Within r²SCAN, Ca₂Na₅N (R-3m, #166) is found to have a phonon-limited resistivity at 300 K along the most conductive direction (r2SCAN) of 3.49 μΩ cm, a ratio of the largest to the smallest principal resistivity calculated with r2SCAN of 31.72, a phonon-limited resistivity at 77 K from the Ziman formula (r2SCAN) of 0.92 μΩ cm, a r2SCAN phonon-limited TCR at 300 K of 0.359 % per K, a r2SCAN Drude scattering time τ at 300 K of 45.5 fs and a Drude plasma frequency calculated with r2SCAN of 4.57 eV. Within linear response in r²SCAN, Sc₄YO (Cmcm, #63) is found to have an electron-phonon coupling constant λ of 0.45.